{"formula": "Ta2Si", "sg": "I4/mcm", "case": "(101) surface, 9.7 Å film", "xc": "PBEsol", "work function Φ [eV]": 4.08}